tetragonal YNpSb$_{2}$ [No. 123] was studied in r2SCAN meta-GGA, where its E$_{f}$ equals -1.18 eV per atom.